Simulation summary

* Hf2TiCN2 (space group P3m1), neutral missing carbon atom, 24 atoms per supercell, pure elements as reference: PBE formation enthalpy 1.6 eV
* cobalt nickel silicide CoNi3Si8 (space group Pmmm), neutral nickel-on-silicon antisite defect (next to 4 Ni), 24 atoms per supercell, pure elements as reference: PET-OMat-S (machine-learned potential) formation enthalpy -0.1 eV
* ordered InGa0.5Al0.5O3 (space group P1), neutral missing indium atom (6-fold site), 30 atoms per supercell, pure elements as reference: PBEsol (remark: doubtful) formation enthalpy 7.0 eV
* In2GaPAs2 (space group P-4m2), neutral Ga-on-In antisite (next to 2 As and 2 P), 24-atom cell, from the pure elements: PBEsol formation enthalpy -0.2 eV
* Hf4Zr2C3N3 (space group Cm), neutral missing nitrogen atom (site 3 of 3), 24 atoms per supercell, pure elements as reference: PET-OMAD-S (machine-learned potential) formation enthalpy 3.8 eV
* Bi5SbSeTe5 (space group P3m1), neutral antimony interstitial, 36 atoms per supercell, pure elements as reference: MACE-MPA-0+D3(BJ) (machine-learned potential) formation enthalpy 1.8 eV
* hafnium tantalum niobium carbide HfTaNbC3 (space group P3m1), neutral tantalum-on-hafnium antisite defect, 24 atoms per supercell, pure elements as reference: rev-vdW-DF2 (remark: doubtful: it includes the strain energy of another functional's geometry) formation enthalpy 0.9 eV
* GeBi3SbSe7 (space group P3m1), neutral germanium-on-selenium antisite defect (site 7 of 7), 36 atoms per supercell, pure elements as reference: revTPSS (remark: doubtful: it includes the strain energy of another functional's geometry) formation enthalpy 2.2 eV
* ordered Sn0.75Ge0.25O2 (space group Cmmm), neutral missing oxygen atom (site 1 of 3), 24 atoms per supercell, pure elements as reference: vdW-DF-C09 (remark: doubtful: it includes the strain energy of another functional's geometry) formation enthalpy 3.8 eV
* ordered Mg0.5Cd0.5I2, neutral missing iodine atom (next to 2 Cd and 1 Mg) in a sheet, 36 atoms per supercell, pure elements as reference: SevenNet-0 (machine-learned potential) formation enthalpy 1.2 eV
* ordered Hf0.5Zr0.5O2 (space group P-4m2), neutral missing oxygen atom (next to 2 Zr), 24 atoms per supercell, pure elements as reference: PBE (remark: doubtful: it includes the strain energy of another functional's geometry) formation enthalpy 5.8 eV
* gold copper oxide AuCuO (space group Cmme), neutral gold-on-copper antisite defect, 24 atoms per supercell, pure elements as reference: TPSS (remark: doubtful: it includes the strain energy of another functional's geometry) formation enthalpy 0.8 eV
* H2CdO2 (space group P-3m1), neutral Li interstitial, 30-atom cell, from the pure elements: r2SCAN+D3(BJ) formation enthalpy -0.3 eV
* Hf3SSe4Te (space group P3m1), neutral missing selenium atom (site 2 of 4), 36 atoms per supercell, pure elements as reference: optB88-vdW (remark: doubtful: it includes the strain energy of another functional's geometry) formation enthalpy 3.8 eV
* intermetallic RuCuAl4 (space group I422), neutral missing copper atom, 24 atoms per supercell, pure elements as reference: PBEsol formation enthalpy 1.2 eV
* copper zinc oxide CuZnO2 (space group P3m1), neutral copper-on-zinc antisite defect, 36 atoms per supercell, pure elements as reference: LDA formation enthalpy 2.1 eV